First-principles data

Task: estimate the HSE06 result for Ir2Sb2ScV [Pmn21, no. 31].
Answer: calculated direct gap Eg^dir 1.39 eV, calculated Eg (with SOC) 0.84 eV and calculated Eg^dir (with SOC) 1.35 eV

Task: estimate the r2SCAN+rVV10 result for AuRuTe4 [P2/m, no. 10].
Answer: Fermi-level density of states 0.38 per eV per atom

Q: What does r²SCAN give for SrAg2HfF8 [Pmmm]?
A: The zz component of the Hf electric-field-gradient tensor in its principal axis system is 24.7 ×10²¹ V/m², the asymmetry parameter of the electric field gradient at Hf is 0.91, the Hf NQCC (absolute value) is 2015 MHz and the highest-frequency Hf NQR line is 393 MHz.

Q: What does r²SCAN give for Ti2Ni3Pt4 [C2/m]?
A: The Ti 3d contribution to N(EF) in states per eV per Ti atom is 0.80, the Ni 3d contribution to N(EF) in states per eV per Ni atom is 0.87 and the Pt 5d contribution to N(EF) in states per eV per Pt atom is 0.38.

Task: estimate the r²SCAN result for Sr2PtAuGa4 [Amm2].
Answer: unscreened Drude plasma energy 4.50 eV, lowest principal unscreened plasma frequency 3.67 eV, energy of the lowest plasmon mode 12.45 eV, −ε′/ε″ (633 nm) 0.44, absorptance averaged over the solar spectrum in the opaque limit 40 % and VLT (10 nm film) 35 %

Q: What does r2SCAN+U give for Na2CrTi3(PO4)6 [P1]?
A: The magnetization is 0.052 T.

Q: What does r²SCAN give for Ir2La8Pt3 [C2/m, no. 12] (remark: metallic, and in good metals electrons carry most of the heat)?
A: The Pugh's ratio B/G is 2.13, the longitudinal wave velocity is 2.61 km/s, the vt is 1.40 km/s, the mean acoustic wave velocity is 1.56 km/s, the characteristic Debye temperature Θ is 146 K and the κL,min is 0.29 W/m-K.

Q: What does r²SCAN give for AgSn [P63/mmc, no. 194]?
A: The mean Ag Bader volume is 20.7 Å3 and the mean Sn Bader volume is 25.5 Å3.

Task: estimate the r2SCAN shifted to the HSE06 gap result for BiO6ScSr2 [Fm-3m, no. 225].
Answer: direct absorption edge (α = 10 μm⁻¹) 4.87 eV, direct absorption coefficient at 589 nm 0.00 per μm and ideal solar conversion efficiency of a 0.5 micron thick PV cell without phonon-assisted absorption 0.0 %

Task: estimate the r²SCAN result for Sr2MgNbO6 [Fm-3m].
Answer: mean Sr Bader volume 16.4 Å3, mean Mg Bader volume 4.3 Å3, mean Nb Bader volume 8.5 Å3 and mean O Bader volume 13.8 Å3

Task: estimate the r²SCAN result for Cu2P2Ti [P-3m1, no. 164].
Answer: Fermi-level density of states 0.18 per eV per atom

Task: estimate the r²SCAN result for ZrFe4Ga [F-43m].
Answer: imaginary part of the interband dielectric function at 3 eV 17 and imaginary part of the interband dielectric function at 5 eV 10

Q: What does r²SCAN give for Ca2Pd4AuGa3 [P-4m2]?
A: The density of states at the Fermi level with spin-orbit coupling is 0.37 per eV per atom.

Q: What does r²SCAN give for CrPdRh2 [R-3m, no. 166]?
A: The mean net atomic charge of Cr from Bader analysis is 0.80 e, the mean net atomic charge of Rh from Bader analysis is -0.35 e and the mean net atomic charge of Pd from Bader analysis is -0.09 e.

Q: What does r²SCAN give for B2Nb5Zn [I4/mcm, no. 140]?
A: The volume-normalised absorption cross-section of a small spherical particle in water over 400–700 nm is 12 μm²/μm³ and the volume-normalised absorption cross-section of a small spherical particle in water over 700–1350 nm is 4.5 μm²/μm³.

Task: estimate the r²SCAN result for As2ScZr [I41/amd, no. 141].
Answer: 450 nm reflectance 40 %, 550 nm reflectance 37 %, 633 nm reflectance 34 % and 650 nm reflectance 34 %

Q: What does r²SCAN give for F3InTl [I4/mmm, no. 139]?
A: The shortest In–F distance is 2.11 Å and the shortest Tl–F distance is 2.82 Å.

Task: estimate the r²SCAN result for B2Ni2Ta [Cmc21, no. 36].
Answer: 5d orbital population per Ta atom (occupied states) 3.9, centre of gravity of the occupied Ta 5d states with respect to the Fermi energy -3.41 eV, 3d orbital population per Ni atom (occupied states) 8.7, centre of gravity of the occupied Ni 3d states with respect to the Fermi energy -2.82 eV, 2p orbital population per B atom (occupied states) 2.8 and centre of gravity of the occupied B 2p states with respect to the Fermi energy -4.71 eV

Task: estimate the r²SCAN result for La8IrAl2 [C2/m].
Answer: elastic constant C11 59.2 GPa, elastic constant C12 29.7 GPa, elastic constant C13 30.3 GPa, elastic constant C22 67.6 GPa, elastic constant C23 34.3 GPa and elastic constant C33 71.9 GPa

Task: estimate the r²SCAN result for Bi2SnZr6 [P-62m, no. 189].
Answer: imaginary part of the interband dielectric function at 3 eV 14 and imaginary part of the interband dielectric function at 5 eV 8.9

Task: estimate the r²SCAN result for AuMgPdPt [Pmmm, no. 47].
Answer: unscreened Drude plasma energy 6.14 eV, lowest principal unscreened plasma frequency 5.69 eV, −ε′/ε″ (633 nm) 0.14, absorptance averaged over the solar spectrum in the opaque limit 36 %, VLT (10 nm film) 20 % and energy width ΔE of the hyperbolic window 0.00 eV

Task: estimate the r2SCAN+rVV10 result for As2La6S3Si [C2/m, no. 12] (remark: metallic, and in good metals electrons carry most of the heat).
Answer: Pugh's ratio B/G 1.71, longitudinal wave velocity 4.90 km/s, vt 2.81 km/s, mean acoustic wave velocity 3.12 km/s, characteristic Debye temperature Θ 307 K and κL,min 0.64 W/m-K

Task: estimate the r²SCAN result for Fe2Rh3Cu [P4/mmm].
Answer: bulk resistivity times mean free path along the axis where the product is largest 16.4 ×10⁻¹⁶ Ω m² and transport spin polarisation 54 %

Q: What does r²SCAN give for Ca2Ga4Ir3Mg [P-4m2, no. 115]?
A: The imaginary part of the interband dielectric function at 0.5 eV is 101, the imaginary part of the interband dielectric function at 0.75 eV is 65, the imaginary part of the interband dielectric function at 1 eV is 44, the imaginary part of the interband dielectric function at 1.25 eV is 31, the imaginary part of the interband dielectric function at 1.5 eV is 24 and the imaginary part of the interband dielectric function at 2 eV is 16.

Q: What does r²SCAN give for Sc2(SeO3)3·3H2O [R3c, no. 161]?
A: The 2p orbital population per O atom (occupied states) is 4.9 and the DOS-weighted average of E − E_VBM over occupied O 2p states is -2.64 eV.

Q: What does r²SCAN give for Cd2Na3O6Ru [C2/m, no. 12]?
A: The me* is 2.70 m₀.

Q: What does r2SCAN shifted to the HSE06 gap with spin–orbit coupling give for Bi2SSr4 [I4/mmm, no. 139]?
A: The RI at 589 nm (polarization ⊥ c) is 3.33 and the real part of the refractive index for E ∥ c at 589 nm is 3.32.

Q: What does r²SCAN give for Mg4Pd2Zn [P4/mmm, no. 123]?
A: The L* (CIELAB colour) is 91, the color coordinate a* is 0.00, the b* coordinate in CIELAB colour space is 3 and the C*ab is 3.

Task: estimate the r²SCAN result for Pt2S3Sr [P41212, no. 92].
Answer: atomic volume 23.1 Å^3/atom

Q: What does r²SCAN give for Ba5O11Ta2 [C2/c, no. 15]?
A: The energy offset between the first and second valence bands is 0.00 eV.

Q: What does r²SCAN give for Al6LaY2 [P6/mmm, no. 191]?
A: The imaginary part of the interband dielectric function at 3 eV is 16 and the imaginary part of the interband dielectric function at 5 eV is 7.9.

Task: estimate the r²SCAN result for CaMoO6Sr2 [Fm-3m, no. 225].
Answer: bulk modulus 127 GPa